First-principles data

At the RPBE//rev-vdW-DF2 level, the surface step CH$_{3}$C(CH)C(CH$_{2}$)CH$_{2}$* + O* → CH$_{3}$C(C)C(CH$_{2}$)CH$_{2}$* + OH* on the (10$\bar{1}$5) face of ruthenium (remark: not checked against measurements) shows a reaction energy at infinite separation of the adsorbed species of -0.16 eV.
According to RPBE//rev-vdW-DF2, *MoO$_{2}$(C$_{2}$H$_{5}$)I → *MoO$_{2}$(C$_{2}$H$_{4}$)I + *H over Mo(110) (remark: this method puts whole depositions too far uphill) has a reaction energy at infinite separation of the adsorbed species of -0.34 eV.